gas-phase proton-transfer reaction TaI5 + HCl → TaClI4 + HI by ωB97X-D3(BJ) → reaction entropy change ΔS at 298 K and a pressure of 1 bar 11.0 J/(mol K), ΔZPVE from reactants to products -1.9 kJ/mol
the gas-phase ligand exchange SiH3N(CH3)2 + BCl3 → SiH2ClN(CH3)2 + BHCl2 by ωB97X-D3(BJ) → reaction entropy change ΔS at 298 K and a pressure of 1 bar 4.4 J/(mol K), ΔZPVE from reactants to products 4.8 kJ/mol
gas-phase reaction Si(CH3)3(OCH3) + Si(NH2)4 → Si(CH3)3(NH2) + Si(NH2)3(OCH3), second reactant: a molecular model of an amino group; surface modeled: silicon nitride by ωB97X-D3(BJ) → reaction entropy change ΔS at 298 K and a pressure of 1 bar 28.7 J/(mol K), ΔZPVE from reactants to products -2.9 kJ/mol
gas-phase reaction MoOF4 + SiH(NH2)3 → MoH(O)F3 + SiF(NH2)3, second reactant: a molecular model of a hydride on nitride; surface modeled: silicon nitride by ωB97X-D3(BJ) → reaction entropy change ΔS at 298 K and a pressure of 1 bar 14.8 J/(mol K), ΔZPVE from reactants to products -0.2 kJ/mol
metathesis reaction RhCl(CO)2 + Al(C2H5)3 → Rh(C2H5)(CO)2 + Al(C2H5)2Cl in the gas phase by ωB97X-D3(BJ) → reaction entropy change ΔS at 298 K and a pressure of 1 bar -14.0 J/(mol K), ΔZPVE from reactants to products 1.2 kJ/mol
gas-phase reaction Mo(cyclo[CH2CHCHCHCHCHCH])(CO)2 + SiH3NHSiH3 → MoH(cyclo[CH2CHCHCHCHCHCH])(N(SiH3)2)(CO)2, second reactant: a molecular model of an imide bridge; surface modeled: silicon nitride by ωB97X-D3(BJ) → reaction entropy change ΔS at 298 K and a pressure of 1 bar -202.7 J/(mol K), ΔZPVE from reactants to products 0.7 kJ/mol
silylation channel of the gas-phase Zn(C2H5)2 + SiH2Cl2 reaction leading to Zn(SiHCl2)(C2H5) + C2H6 by ωB97X-D3(BJ) → reaction entropy change ΔS at 298 K and a pressure of 1 bar -5.9 J/(mol K), ΔZPVE from reactants to products 6.8 kJ/mol
gas-phase ligand exchange MoCp(CO)2(NO) + AlCl3 → MoCl(CO)2(NO) + AlCpCl2 by ωB97X-D3(BJ) → reaction entropy change ΔS at 298 K and a pressure of 1 bar 28.1 J/(mol K), ΔZPVE from reactants to products -1.9 kJ/mol
the gas-phase ligand exchange AlCl3 + Al(CH3)3 → Al(CH3)Cl2 + Al(CH3)2Cl by ωB97X-D3(BJ) → reaction entropy change ΔS at 298 K and a pressure of 1 bar 19.7 J/(mol K), ΔZPVE from reactants to products 1.9 kJ/mol
bimolecular gas-phase insertion step SiH2 + CuCl → Cu(SiH2Cl) by ωB97X-D3(BJ) → reaction entropy change ΔS at 298 K and a pressure of 1 bar -137.2 J/(mol K), ΔZPVE from reactants to products 16.3 kJ/mol
the gas-phase ligand exchange SiHCl3 + Al(CH3)3 → SiCl3CH3 + AlH(CH3)2 by ωB97X-D3(BJ) → reaction entropy change ΔS at 298 K and a pressure of 1 bar -1.1 J/(mol K), ΔZPVE from reactants to products -1.1 kJ/mol
gas-phase abstraction Mo(N(CH3)2)4 + H → Mo(CH3NCH2)(N(CH3)2)3 + H2 by ωB97X-D3(BJ) → reaction entropy change ΔS at 298 K and a pressure of 1 bar 23.9 J/(mol K), ΔZPVE from reactants to products -2.6 kJ/mol
metathesis reaction ZrF4 + Al(CH3)3 → Zr(CH3)F3 + Al(CH3)2F in the gas phase by ωB97X-D3(BJ) → reaction entropy change ΔS at 298 K and a pressure of 1 bar 24.2 J/(mol K), ΔZPVE from reactants to products -1.0 kJ/mol
metathesis reaction TiCl4 + AlH3 → TiHCl3 + AlH2Cl in the gas phase by ωB97X-D3(BJ) → reaction entropy change ΔS at 298 K and a pressure of 1 bar 30.4 J/(mol K), ΔZPVE from reactants to products 2.4 kJ/mol
gas-phase reaction Hf(CH3)2Cp2 + cyclo[OSiH2OSiH2OSiH2] → Hf(OSiH2OSiH2OSiH2CH3)(CH3)Cp2, second reactant: a molecular model of a siloxane ring of three Si; surface modeled: silica by ωB97X-D3(BJ) → reaction entropy change ΔS at 298 K and a pressure of 1 bar -164.4 J/(mol K), ΔZPVE from reactants to products 5.8 kJ/mol
the gas-phase silylation MoOCl4 + SiH4 → MoO(SiH3)Cl3 + HCl by ωB97X-D3(BJ) → reaction entropy change ΔS at 298 K and a pressure of 1 bar 16.0 J/(mol K), ΔZPVE from reactants to products -0.3 kJ/mol